Simulation summary

wurtzite GaN (space group P63mc), S–Mn complex (S_N–Mn_Ga), overall spin moment 3 μB when the defect charge is +2, 4 μB when it is +1 by DD-r²SCAN (remark: the pair isn't bound at some charges) => double donor level (+2/+1) above Ev 0.47 eV, double donor level (+2/+1) below Ec 3.22 eV
OH⁻ attack, with N(CH3)4⁺, on the Si-Si bond of Si(OH)F-Si in water, at an edge site of a ten-atom Si cluster capped with H that models a Si(100) surface, 1 M pre-complexed etchant, +3 explicit H2O, associative route by ωB97M-V/SMD//B3LYP-D4 (remark: this method missed its lab check) => relative electronic energy of the pre-reactive complex (separated reactants set to zero) -107.5 kJ/mol, electronic energy of TS1 (Si–O bond formation and 2 H transfers) relative to the separated reactants -47.4 kJ/mol, electronic energy of the first intermediate (adduct) relative to the separated reactants -111.8 kJ/mol, electronic energy of the second transition state (Si–Si bond breaking) with respect to the isolated reactants -109.8 kJ/mol, electronic energy of the post-cleavage intermediate Int2 (new ligand on the central atom) relative to the separated-reactant asymptote -124.3 kJ/mol, electronic energy of the third saddle point (H transfer) relative to the separated-reactant limit -102.0 kJ/mol
the gas-phase oxidative addition Ir(MeCp) + HBr → IrH(MeCp)Br by PBE0-D3(BJ)//ωB97X-D3(BJ) (remark: the same calculation in ωB97M-V missed its lab check on transition metals' reaction enthalpies; strong spin-orbit coupling is left out) => enthalpy of reaction at 298 K -369.3 kJ/mol
ZrSiO4 (space group I41/amd), vanadium (V, which isn't a vacancy) on Zr's site by r²SCAN with HSE06 band edges (remark: a further charge may be stable; this method missed its lab check) => highest stable defect charge state 1 e, lowest stable defect charge state -2 e
α-AlF3 (space group R-3c), C on Al's site by DD-RSH-CAM (remark: an unsure finite-size correction; the host's gap may be too wide; this method missed its lab check) => transition level (-3/-5) above Ev 13.92 eV, transition level (-3/-5) below Ec 1.61 eV
fluorinated anatase TiO2 (001) surface (4.7 terminal F/nm²) with 3.1 HF/nm² adsorbed, reaction HF(g) → HF(surface, split or whole), periodic surface cell, 1.28 nm² in area by HSE06//r²SCAN+rVV10 (remark: not checked against measurements; a rebuilt layer, which a real surface needn't reach) => mean reaction energy between zero coverage and this coverage -1.00 eV, avg. reaction energy, initial coverage 1.6 nm⁻², final coverage as stated -0.99 eV
perovskite SrZrO3 with 1 Zr replaced by Zn and 2 Sr by La in a supercell of 8 formula units, lowest-energy configuration found, zero stress, space group P1, pseudocubic axes with a ≤ b ≤ c by PBEsol on r²SCAN+rVV10 geometries (remark: not checked against measurements) => mean O Born charge Z* parallel to a -2.73 e, site-averaged b-axis Born effective charge of oxygen -2.77 e, average c-axis Born charge of oxygen -2.76 e
the gas-phase ion-pair formation e⁻ + Ti(SiH3)(NMe2)3 → Ti(NMe2)3⁺ + SiH3⁻ + e⁻ by PBE0-D3(BJ)//ωB97X-D3(BJ) (remark: not checked against measurements) => thermochemical onset at 0 K 6.71 eV
hydroxylated monoclinic HfO2(-111), with 2.3 terminal OH and 2.3 bridging OH per nm², N atom (bonded to 2 C and Si, and to Hf of the surface) of intact adsorbed SiH2(NMe2)2, coverage 0.76 per nm² by HSE06 ΔSCF on r²SCAN+rVV10 geometries (remark: not checked against measurements; a bond of the surface opens) => core-level N 1s binding-energy shift (relative to N bonded to 2 C and Si in gaseous SiH2(NMe2)2) -0.13 eV
quartz (SiO2) (space group P3221), Hf–Hf complex (Hf_Si–Hf_Si), charge +1, spin 1/2, about C1 symmetry, nucleus: Hf with 6 O at 1.90 to 2.84 Å, part of the defect, 2.14 Å from the atom with the most spin by r²SCAN on HSE06 geometries (remark: the isotropic part lacks core polarization) => A_iso(¹⁷⁷Hf) -31.4 MHz, ¹⁷⁷Hf anisotropic hyperfine parameter b (A∥ = a + 2b) -0.30 MHz
Langmuir–Hinshelwood reaction between NH2* and O* giving NH* and OH* on Si-terminated HfSi(210) (axis convention b < c < a) by optB88-vdW//rev-vdW-DF2 (remark: the same calculation in rev-vdW-DF2 missed its lab check) => activation energy relative to the separately adsorbed reactants 1.37 eV
beta-Ga2O3 (space group C2/m), Hg on Ga's site, charge +1, spin 1, on the Ga site with 6 O at a mean 2.00 Å, about Cs symmetry, nucleus: Ga with 4 O at 1.82 to 1.86 Å, 3.39 Å from the atom with the most spin, mean of 2 alike by HSE06 hybrid DFT (remark: the isotropic part lacks core polarization) => smallest-magnitude principal value of the ⁶⁹Ga hyperfine tensor -17.3 MHz, gallium-69 hyperfine parameter along the principal axis of second-strongest coupling -19.9 MHz, largest-magnitude principal value of the ⁶⁹Ga hyperfine tensor -20.4 MHz
ligand loss from adsorbed Al(N(CH3)2)3F to adsorbed Al(N(CH3)2)2F plus adsorbed N(CH3)2 on D0₂₃ ZrAl3(110) with Al termination by rev-vdW-DF2 (remark: this method puts whole depositions too far uphill) => reaction energy at infinite separation of the adsorbed species -1.27 eV
zinc-blende GaAs (space group F-43m), Mg on Ga's site next to interstitial Li, in its lowest form at each charge by HSE06 hybrid DFT => defect relaxation volume for q = 0 14.4 Å3, biaxial strain coefficient of the defect formation energy ((001) plane, tensile positive), lowest value over all orientations, charge state 0 -79 meV/%, maximum dE_f/dε over defect orientations for biaxial tensile strain in the (001) plane, charge state 0 -66 meV/%, lowest slope of formation energy vs. tensile strain among defect orientations, uniaxial stress along [110], charge 0 -38 meV/%, dE_f/dε for uniaxial stress ∥ [110] (ε > 0 in tension, q = 0, max. over orientations) -26 meV/%
bare Ir(111), ordered monolayer of the thiol C12H23F3S (R-SH → RS* + ½ H2, R = 12,12,12-trifluorododecyl), 3.93 molecules per nm², 1 per cell by BEEF-vdW on rev-vdW-DF2 geometries (remark: this kind of calculation missed its lab check; such changes were mostly too negative) => work function change upon coating -0.68 eV
amorphous multicomponent oxide with In, Ga and Zn cations in a mole ratio of 1:4:1, Ga atom (bonded to 5 O; 3.96 Å from the defect) at an O vacancy holding one H (charge -1; as H on metal; the missing O was bonded to 1 In, 1 Ga and 2 Zn; nearest metals Zn at 1.9 Å, Zn at 2.0 Å, Ga at 2.2 Å, In at 2.2 Å and Ga at 3.4 Å) by r2SCAN meta-GGA (remark: such values missed their lab check; a learned potential made the glass; metals trap two of the electrons, and in HSE06 such forms are almost never as stable as charge +1; includes a lasting rearrangement of the glass; the sign means little, as η is near 1) => C_Q(⁷¹Ga) 7.7 MHz, asymmetry parameter η of the electric field gradient tensor 0.95
zinc-blende AlAs, H–vacancy complex (H_i–V_As), charge -2, atom: Al with 3 As at 2.49 to 2.61 Å and 1 Al at 2.67 Å, bonded to the defect's own Al by HSE06 ΔSCF on r²SCAN geometries (remark: such values missed their lab check, which had only other elements; one k-point can split like atoms by about 0.3 eV) => binding-energy shift of the Al 2p photoemission peak from its position in the defect-free material -1.32 eV
Ta substitution for Si at the (113) TB of C54 TiSi2, 0.72 nm² of boundary area per solute atom, cell axes in order of increasing length a, b, c by RPBE (remark: not checked against measurements; the fracture surfaces are metastable) => Rice-Wang change in work of separation per solute atom, solute at its most stable site on either fracture surface (negative if embrittling) -0.05 eV
OH/Si(111) at 1 ML coverage (one OH atop each surface Si), band of the Mo-O stretch of O bonded to Mo and Si (mixed with the Si-O stretch of O bonded to Mo and Si; bend of OH bonded to Si; one mode per cell) at the reacting site after the step O-H* + MoO2Cl2 → O-MoO2Cl* + HCl, computational cell 1.2 nm² in area by rev-vdW-DF2 (remark: an idealized termination; the product may have lower forms) => ν̃_harm 889 cm⁻¹
clean AlN(10-10) surface, C atom (bonded to O and Mo, and to N of the surface; C-O 1.29 Å, C-Mo 2.20 Å, C-surface N 1.44 Å) of intact adsorbed Mo(CO)6, adsorbed at a surface density of 1.08 × 10¹⁴ per cm² by r²SCAN on r²SCAN+rVV10 geometries (remark: a bond of the surface opens) => initial-state Bader charge of C (no core hole) 0.95 e
the aqueous equilibrium [WO2(C6H4O2)(OH)(H2O)]⁻ + C6H6O2 ⇌ [WO(C6H4O2)2(OH)]⁻ + 2 H2O, ligand, in any protonation state: catecholate by ωB97M-V/SMD//B3LYP-D4 with 12 explicit outer waters (remark: not checked against measurements, and ωB97M-V/SMD's mean absolute error on binding constants is 2.5 log units) => log10 equilibrium constant (25 °C) -2.1, standard Gibbs energy of reaction (ΔrG°) at 25 °C 12.1 kJ/mol
one adsorbed zinc atom at a step with a triangular microfacet (B type) on the (111) surface of palladium by transition-state theory on PBEsol (remark: the same calculation in r2SCAN+rVV10 missed its lab check on barriers; the program warned about an electronic state) => Γ_hop per path on the terrace at 25 °C 1.7e+10 s⁻¹, Γ_hop per path on the terrace at 100 °C 4.5e+10 s⁻¹
InGaZnO4 in the amorphous state, In atom (neighbours O at 2.09, 2.09, 2.11, 2.15 and 2.29 Å; nearest metal Zn at 3.10 Å; 4.93 Å from the defect) at an O vacancy holding one H (charge 0; as H on metal; the missing O was bonded to 3 In; nearest metals In at 2.0 Å, In at 2.2 Å, In at 2.3 Å, Zn at 3.1 Å and In at 3.1 Å) by LAK on r²SCAN geometries (remark: a learned potential made the glass; the structure isn't a minimum in HSE06; it may ionize in a larger cell; this form is never the stable one in HSE06) => s-like net spin within the atom's PAW radius 0.003 electrons, p-projected spin density integrated over the atomic PAW sphere 0.000 electrons, d component of the site-projected spin magnetisation (PAW sphere) 0.000 electrons
transition state of the gas-phase ligand exchange Pt(acac)2 + SiH2Cl2 → PtH(acac) + SiHCl2OC(CH3)(CHC(CH3)(O)), singlet path; acac: acetylacetonate by ωB97X-D3(BJ) => bond-forming Si···O distance 2.58 Å, forming-bond Si-O Mayer BO 0.11
clean In0.5Ga0.5As(110) surface, O atom (bonded to Ru, and to 2 In of the surface) of intact adsorbed RuO4, adsorbed at a surface density of 0.69 × 10¹⁴ per cm² by HSE06 ΔSCF on r²SCAN+rVV10 geometries (remark: not checked against measurements; the alloy is an ordered stand-in; a bond of the surface opens; less sure, as electrons probably drifted into a level that the hole pulls down) => O 1s binding energy minus that of O bonded to Ru in gaseous RuO4 -4.66 eV
diamond-cubic Ge, Ir substitutional, defect charge -1, concentration 1e20 cm⁻³, carrier-phonon scattering not included by PBEsol (partly with r²SCAN force constants) + T-matrix and Boltzmann transport (remark: the same calculation in r2SCAN missed its lab check on dopants that give free carriers; rough, as its electronic state depends on the k-points; the host's gap nearly or wholly closes in this functional; the force constants are rough; sensitive to a small gap between the defect's levels) => phonon thermal conductivity degradation (T = 300 K) 67 %, 1/κ_defective − 1/κ_pristine at room temperature 41 m K/kW
Hf0.5Zr0.5O2/SiO2/Si(001), interstitial H (charge -1; 2.5 Å into the amorphous SiO2 from the SiO2/Hf0.5Zr0.5O2 interface nearest the channel's lower face; nearest its centre are H at 0.0 Å, Si at 1.5 Å and O at 2.3 Å) in a stack by PBEsol on HSE06 geometries (remark: atoms' shifts narrowly missed their lab check; one small model of the interface; atoms move off their sites) => initial-state Si 2p binding energy shift due to the defect, for a single atom 1.5 Å from the defect centre -1.05 eV, initial-state O 1s binding energy shift due to the defect, for a single atom 2.3 Å from the defect centre -1.21 eV, initial-state O 1s BE shift due to the defect for the atom with the lower of 2 distinct values 2.5 Å from its center -0.19 eV, defect-induced O 1s BE shift without final-state effects (one atom 2.5 Å from the defect center, higher signed value of the 2 site types there) 0.10 eV, initial-state O 1s binding energy shift due to the defect, for a single atom 2.6 Å from the defect centre 0.02 eV, initial-state O 1s binding energy shift due to the defect, for a single atom 3.1 Å from the defect centre 0.10 eV
gaseous CuBr, name: copper monobromide by binary-encounter-Bethe (BEB) theory on G0W0 levels//ωB97X-D3(BJ) (remark: not checked against measurements) => total electron-impact ionization cross section at the peak 7.63 Å², position of the maximum in the electron ionisation cross-section 92 eV
H2O2 oxidation of the Si-H bond in SiH(NH2)2-H, a cluster model of hydrogen-rich nitride or polysilazane, in water, 1 M etchant, +3 explicit H2O, multi-step oxidation by r²SCAN-D4/SMD//B3LYP-D4 (remark: this method missed its lab check) => Gibbs energy ΔG of the 3-fold H-transfer transition state TS4 referenced to the separate reactants at 25 °C 4.5 kJ/mol, Gibbs free energy of the fourth intermediate (adduct) relative to the separated reactants at 25 °C -50.1 kJ/mol, Gibbs energy of the fifth transition state relative to the separated reactants (H-O forms, Si-H breaks and O-O breaks, 25 °C) -35.1 kJ/mol, Gibbs free energy of the product complex relative to the separated reactants at 25 °C -480.4 kJ/mol
interstitial Si near the interface of HfO2/SiO2 on Si(001), 2.6 Å into the amorphous SiO2 from interface 1, the upper (001) face of Si against SiO2, bonded to 2 O at charge +2, bonded to 1 O + 2 Si at charge -2 by HSE06 hybrid DFT (remark: one site in one model; the defect moves or rebonds away from this site; this method missed its lab check) => A_iso(29Si) of the atom with the highest spin population, q = -1 -479.0 MHz
COOH adsorbed on Ru(0001) precovered with 1.3 chd per nm², 1.59 nm² cell, chd: 1,3-cyclohexadiene by rev-vdW-DF2 (remark: the search may have missed a lower arrangement of the layer) => smallest bond length between O of the adsorbate and Ru of the surface 2.17 Å, smallest bond length between C of the adsorbate and Ru of the surface 2.03 Å, d_max(O-C) within the adsorbate 1.35 Å, O–H bond length in the adsorbate 0.98 Å
reaction AlH3(N(CH3)3)* → AlH2(N(CH3)3)* + H* on Al-terminated γ-TiAl(110) precovered with 8.8 CH3 per nm², slab area 1.37 × 10⁻¹⁴ cm² per cell by harmonic transition-state theory on optB88-vdW//rev-vdW-DF2 (remark: the same calculation in rev-vdW-DF2 missed its lab check on clean surfaces' barriers; the surface itself rearranges; the layer rearranges into a lower form than its reference; it may split as it lands; counts from the reactant's rearranged layer; the search may have missed a lower arrangement of the layer; may include a further rebuilding of the surface; the layer is metastable; may be too fast, as any rise to the separated fragments isn't counted) => 200 °C forward rate constant, log10(k/s⁻¹) 4.9, 300 °C forward rate constant, log10(k/s⁻¹) 6.3, 400 °C forward rate constant, log10(k/s⁻¹) 7.4